DFT results

r2SCAN+rVV10 gives monoclinic CuAl2SiTe6 (space group C2) a formation energy of -0.30 eV per atom.

r2SCAN+rVV10 predicts that monoclinic Cu4AlP2 (space group Cm) has a formation energy of -0.08 eV per atom.

r²SCAN predicts that Ba2Ir2S5 (space group P3) has a formation energy of -1.23 eV per atom.

r2SCAN+rVV10 gives trigonal beryllium molybdate (space group P-3) (nonmagnetic calculation) a formation energy of -2.33 eV per atom.

r2SCAN+rVV10 gives rhombohedral AgSnBr3 (space group R3c) a formation energy of -0.64 eV per atom.

r²SCAN predicts that monoclinic Cs4AuInSn3 (space group Cc) has a formation energy of -0.41 eV per atom.

r²SCAN predicts that (H3O)LiSO4 (space group Pna21) has a formation energy of -1.45 eV per atom.

r2SCAN+U predicts that Fe3VO7 (space group R3m) has a formation energy of -1.88 eV per atom.